First-principles data

low-density amorphous InGaZnO4 (4.75 g/cm³), H atom (of a hydroxyl; nearest O at 0.965 and 2.89 Å; its O has In at 2.13 Å (which has 5 O), In at 2.14 Å (6 O)) at interstitial H (charge +1; as a hydroxyl; nearest metals In at 2.6 Å, In at 2.7 Å, Zn at 3.0 Å, Zn at 3.6 Å and Zn at 3.8 Å)
functional: r²SCAN
remark: such values missed their lab check, which had only other elements; a learned potential made the glass
nuclear quadrupole coupling constant C_Q of ²H: 0.308 MHz
quadrupolar asymmetry parameter ηQ: 0.06